{"formula": "TaNbSi3C5", "sg": "P3m1, #156", "case": "+2% uniaxial strain along [1-100]", "xc": "HSE06", "density of states within about 0.2 eV of the Fermi energy [states/eV per atom]": 0.213}
{"formula": "NbRhCo4", "sg": "F-43m", "case": "spins up-up-down-down", "xc": "r2SCAN", "calculated electronic band gap [eV]": 0.0}
{"formula": "Lu3Co2Zn", "sg": "P4/mmm, #123", "xc": "BEEF-vdW", "atomic volume [Å^3/atom]": 19}
{"formula": "WTi2IrO8", "sg": "Cmm2, #35", "case": "+1.5% uniaxial strain along [001], other dimensions held", "xc": "MGGAC", "density of states within about 0.4 eV of the Fermi energy [states/eV per atom]": 0.250}
{"formula": "RbPbBi", "sg": "P63mc", "xc": "HSE06", "calculated electronic band gap [eV]": 0.5}
{"formula": "W3Se4", "sg": "P6_3/m, #176", "xc": "GFN1-xTB (tight binding)", "remark": "doubtful: it relaxed to a cell whose proportions differ from the given one's by over 8%; without LO-TO splitting", "highest phonon wavenumber at q = 0 (without LO–TO splitting) [cm⁻¹]": 260}
{"formula": "CrGa3", "sg": "I4/mmm, #139", "xc": "PBEsol", "remark": "not the ground state", "magnetic moment [Bohr magnetons per atom]": 0.5}
{"formula": "Sr4Ag4AsPBi2", "sg": "P3m1", "xc": "r2SCAN", "calculated electronic band gap [eV]": 0.0}
{"formula": "Cu2C2N2SeS", "sg": "Pm", "xc": "PET-MAD-S 1.6 (machine-learned potential)", "remark": "without LO-TO splitting", "highest phonon wavenumber at q = 0 (without LO–TO splitting) [cm⁻¹]": 2080}
{"formula": "Co3Al2", "sg": "P4/mmm, #123", "case": "+1.5% biaxial strain in the (001) plane, other dimensions held", "xc": "PBEsol+DMFT", "largest long-lived d-shell local moment in the paramagnetic state [μB]": 1.591, "maximum instantaneous local moment of a d shell [μB]": 1.876}
{"formula": "ordered Ta0.5Nb0.5I3Br", "sg": "C2, #5", "case": "+1.5% uniaxial strain along [010], other dimensions held", "xc": "MN12-SX", "calculated electronic band gap [eV]": 1.2}
{"formula": "NbCu7", "sg": "Fm-3m, #225", "case": "+1.6% biaxial strain in the (001) plane, other dimensions held", "xc": "SevenNet-0 (machine-learned potential)", "strain energy per atom [meV atom⁻¹]": 4.083, "average of the two in-plane principal stresses (tension taken as positive) [GPa]": 3.034}
{"formula": "MnAg5", "sg": "Cmmm", "xc": "r2SCAN", "K0 [GPa]": 101}
{"formula": "Hf3V4N7", "sg": "C2/m, #12", "xc": "PBEsol", "density of states within about 0.4 eV of the Fermi energy [states/eV per atom]": 0.377}
{"formula": "Nb3W4Mo", "sg": "P4/mmm, #123", "xc": "PBEsol", "remark": "without LO-TO splitting", "highest phonon wavenumber at q = 0 (without LO–TO splitting) [cm⁻¹]": 277}
{"formula": "C2H8N4O3", "sg": "P21/c", "case": "at 0.5 GPa", "xc": "vdW-DF-C09", "calculated minimum direct band gap [eV]": 5.329}